First-principles data

ZnInGaO4 [R3m], Fe on Zn's site, ordered model, charge +2, 4 unpaired electrons, no free-carrier scattering, 1e20 defects/cm³ / PBEsol (partly with r2SCAN force constants) + T-matrix and Boltzmann transport (remark: the same calculation in r2SCAN missed its lab check on dopants that give free carriers; the defect's scattering is probably a little low; leaves out scattering by the defect's spin or reorientation; the real, disordered material conducts heat much less well) / average phonon-defect scattering rate at 0.5 THz 0.027 ns⁻¹ / average phonon-defect scattering rate at 3 THz 43 ns⁻¹